| Compound | Case | Theory | Remark | Result |
|---|---|---|---|---|
| aqueous cleavage of the Si-O bond of Si(OH)-O at a corner of the cube Si8O12, whose other corners bear H (a cluster model of SiO2) by HF | 3 further explicit waters, etchant at 1 mol/L, associative path | ωB97M-V/SMD//B3LYP-D4 | this method missed its lab check; in ωB97M-V/SMD it lies below a neighboring minimum, so is no barrier from that side | G(TS1) − G(separated reactants) for Si–F formation at 25 °C 18.9 kJ/mol |
| pristine Mo(110) | reaction MoO2(acac)2 → MoO(acac)2* + O* (MoO2(acac)2 = bis(acetylacetonato)dioxomolybdenum) at a full inhibitor layer of acetic acid (bound by AcOH → C2H3O* + O* + ½ H2; 3.9 per nm²), 1.54 nm² cell | rev-vdW-DF2//r2SCAN+rVV10 | not checked against measurements | ΔE_TS (vs. separated reactants) -1.80 eV; activation barrier from the adsorbed state 0.50 eV; E_TS(inhibited) − E_TS(uninhibited), each at its best site 3.90 eV |